First-principles data

Calculations on Ca-site Ba (Ba_Ca) (next to 8 Ge and 4 Pt) in Ca2PtGe3 (P6/mmm) (site fraction 1/8) with r²SCAN+SOC (remark: doubtful: it includes the strain energy of another functional's geometry) yield a substitution energy of 0.45 eV.
With SCAN+rVV10, we obtain for CaRhGeSi2(100) surface (I4mm) (4.2 Å thin film) a work function of 4.36 eV.
With DFT-r2SCAN, we obtain for La2Cu3Pd3Ni4 (Cmmm) a formation energy of -0.35 eV per atom.
With Stillinger-Weber (force field), we obtain for Cd5STeSe3 (Pm) a transverse speed of sound in a polycrystal of 2.285 km/s and an elastic Debye temperature of 248.3 K.
With DFT-PBEsol, we obtain for a (100)-cut slab of SrCo2Ga2 (thickness ~10 Å, Cd replacing the outermost Ga atoms) a mean distance to the nearest neighbour of 2.464 Å, a height between the outermost atoms of 9.466 Å and a distance from a replaced site to the nearest atom of the rest of the film of 2.480 Å.
With rev-vdW-DF2, we obtain for Sb4ScBi3Se6Te6 (Pm) a volume of 30.3 Å³ per atom.
With rSCAN, we obtain for Si-site Mo (Mo_Si) in cubic V3Si (site fraction 1/8) (remark: doubtful: it includes the strain energy of another functional's geometry) a substitution energy of 1.68 eV.
With PBEsol+DMFT, we obtain for a neutral O vacancy (V_O) (4-fold site) in orthorhombic CaFeO3 (40 atoms/cell) a largest lasting moment of a d shell in the paramagnet of 4.235 μB and a largest instantaneous moment of a d shell of 4.324 μB.
With DFT-PBEsol, we obtain for Sr3NiAu (C2/m) a lowest optical phonon at the zone centre (negative if imaginary) of 18.18 cm⁻¹.
With TPSS, we obtain for Cs2AlGaC4O12 (P-1) (remark: doubtful: it includes the strain energy of another functional's geometry) a formation energy of -1.77 eV per atom.
With DFT-r2SCAN, we obtain for the (110) surface of Zr2TaRh (P4/mmm) (9.3 Å film) a calculated band gap of 0.00 eV.
With vdW-DF2, we obtain for a neutral O vacancy (5-fold site) in Ba2CaCu2ZnO6 (P4/mmm) (48-atom cell, from the pure elements) (remark: doubtful: it includes the strain energy of another functional's geometry) a formation energy of 3.58 eV.
Calculations on As substituting for Mn in Heusler Co2MnGa (Fm-3m) (12.5% As) with PBEsol+DMFT yield a largest lasting moment of a d shell in the paramagnet of 3.336 μB and a largest instantaneous moment of a d shell of 3.536 μB.
Calculations on MgO(11-20) surface (P63mc) (6.5 Å thin film) with TM (remark: doubtful: it includes the strain energy of another functional's geometry) yield a surface energy of 1.57 J/m². Experiment gives MgO (Fm-3m) a mean surface energy of 1.04 J/m² (total surface energy, extrapolated to 0 K, heat of solution).
Calculations on Pt-site Al (Al_Pt) (site 1 of 5) in NbPt12Zn3 (P4/mmm) (site fraction 1/24) with PET-MAD-S 1.6 (machine-learned potential) yield a substitution energy of 0.08 eV.
With DFT-PBEsol, we obtain for Cu substituting for Mn in MnBiVO5 (P1) (1 in 4) a substitution energy of 1.67 eV.
Calculations on a neutral N vacancy (V_N) (site 2 of 4) in Ga6N4PAs (P3m1) (vs. pure elements, 36 atoms/cell) with PBEsol+D3(BJ) (remark: doubtful: it includes the strain energy of another functional's geometry) yield a formation energy of 3.34 eV.
With DFT-PBEsol, we obtain for Ru2Ir2Co(11-20) surface (R3m) (8.0 Å thin film) a net magnetic moment of 0.31 μB per atom.
With PET-OMat-S (machine-learned potential), we obtain for the (001) surface of BaIn4Ge2 (P42/mnm) (6.7 Å film) a surface energy of 0.37 J/m².
Calculations on V2Ru (Cmcm) with DFT-PBEsol yield a density of states within about 0.2 eV of the Fermi level of 0.682 states/eV per atom.
Calculations on Te-site Se (Se_Te) in UAsTe (P4/nmm) (site fraction 1/8) with rVV10 yield a density of states within about 0.4 eV of the Fermi level of 1.558 states/eV per atom, a spin polarisation near the Fermi level of 80.41 %, a net spin moment of the cell of 18.81 μB and a largest spin moment on one atom of 2.133 μB.
Calculations on Co2Al5 (P63/mmc) with DFT-HSE06 (remark: doubtful: it includes the strain energy of another functional's geometry) yield a formation energy of -0.35 eV per atom. As measured, Co2Al5 (P63/mmc) has a formation enthalpy of -70 kcal/mol (hexagonal).
Calculations on YScGa(100) surface (P4/nmm) (8.5 Å thin film) with DFT-PBEsol yield a work function of 3.02 eV.
With DFT-PBEsol, we obtain for Y-site Zr (Zr_Y) in YCu3Al2 (Cmcm) (site fraction 1/4) a substitution energy of 0.54 eV.
Calculations on a neutral Ag vacancy (V_Ag) (site 1 of 2) in Y4AuAg3 (P4/mmm) (vs. pure elements, 32 atoms/cell) with PET-MAD-S 1.6 (machine-learned potential) yield a formation energy of 1.36 eV.
Calculations on MgLaCu2Al (I-4m2) with HSEsol yield a calculated band gap of 0.00 eV.
Calculations on MgLaCuZn(110) surface (F-43m) (7.3 Å thin film) with HISS (remark: doubtful: it includes the strain energy of another functional's geometry) yield a surface energy of 0.99 J/m².
Calculations on Sr4Pb4S4Te3Se (R3m) with OFR2 (remark: doubtful: it includes the strain energy of another functional's geometry) yield an energy of mixing from SrPbSSe and SrPbSTe in the R3m structure of 8.813 meV/atom.
Calculations on the (110) surface of SiSn (Pnnm) (9.8 Å film, hydrogen-capped) with DFT-r2SCAN yield an electron affinity of 3.65 eV.
With DFT-PBEsol, we obtain for LiCdHgGaTe4 (I-4) a shear modulus (Hill average) of 13.34 GPa, a Young's modulus (Hill average) of 35.52 GPa, a highest zone-centre vibration of the computed cell of 316.9 cm⁻¹, an energy of mixing from LiHg2GaTe4 and LiCd2GaTe4 in the I-42m structure of 0.671 meV/atom, a Poisson's ratio (Hill average) of 0.331 and a longitudinal speed of sound in a polycrystal of 2.997 km/s.
Calculations on Co2PtNi4(100) surface (Imm2) (3.8 Å thin film) with DFT-PBEsol yield a work function of 4.70 eV.
Calculations on Y3PdZn2 (P4/mmm) with MACE-MPA-0 (machine-learned potential) yield a formation energy of -0.55 eV per atom.